am-InGaZnO4, O atom (bonded to 1 In, 1 Ga and 1 Zn; 3.64 Å from the defect) at interstitial H (charge +1; as a hydroxyl; nearest metals Zn at 2.3 Å, Ga at 2.5 Å, Zn at 2.6 Å, Ga at 2.7 Å and Zn at 3.4 Å); HSE06 on r2SCAN geometries (remark: such values missed their lab check; a learned potential made the glass); quadrupole coupling C_Q of ¹⁷O 2.94 MHz
a-InGaZnO (In:Ga:Zn = 1:4:1), O atom (neighbours Ga at 1.82 Å (which has 4 O), Ga at 1.89 Å (4 O), Zn at 2.01 Å (5 O); 3.13 Å from the defect) at an O vacancy holding one H (charge +1; as H on metal; the missing O was bonded to 3 Ga; nearest metals Ga at 1.8 Å, Ga at 2.3 Å, Ga at 2.8 Å, Ga at 3.0 Å and Ga at 3.1 Å); LAK on r2SCAN geometries (remark: such values missed their lab check; a learned potential made the glass; the sign means little, as η is near 1); quadrupole coupling C_Q of ¹⁷O -4.68 MHz; field-gradient asymmetry η 0.98
a-InGaZnO (In:Ga:Zn = 10:1:1), O atom (bonded to 3 In; 2.73 Å from the defect) at interstitial H (charge -1; as H on metal; nearest metals In at 1.9 Å, In at 2.0 Å, Ga at 2.8 Å, Ga at 3.0 Å and In at 3.1 Å); HSE06 on r2SCAN geometries (remark: such values missed their lab check; a learned potential made the glass; usually not the lowest form at this charge); quadrupole coupling C_Q of ¹⁷O 5.19 MHz
a-InGaO (In:Ga = 3:1), O atom (bonded to 2 In and 1 Ga at 1.89 to 2.11 Å), defect-free, quenched sample 4; HSE06 on r2SCAN geometries (remark: such values missed their lab check; a learned potential made the glass); quadrupole coupling C_Q of ¹⁷O 5.12 MHz
amorphous In-Ga-Zn oxide (In:Ga:Zn = 1:1:2), O atom (bonded to 4 Zn; 2.56 Å from the defect) at an O vacancy holding one H (charge +1; as H on metal; the missing O was bonded to 1 In, 1 Ga and 2 Zn; nearest metals Zn at 1.6 Å, In at 2.0 Å, Ga at 2.5 Å, Zn at 3.1 Å and Zn at 3.3 Å); LAK on r2SCAN geometries (remark: such values missed their lab check; a learned potential made the glass; includes a lasting rearrangement of the glass); quadrupole coupling C_Q of ¹⁷O -1.82 MHz
a-InGaZnO (In:Ga:Zn = 3:1:2), O atom (bonded to 2 In and 1 Zn at 1.96 to 2.22 Å), defect-free, quenched sample 6; r2SCAN with semicore states (remark: such values missed their lab check; a learned potential made the glass; the sign means little, as η is near 1); quadrupole coupling C_Q of ¹⁷O 4.48 MHz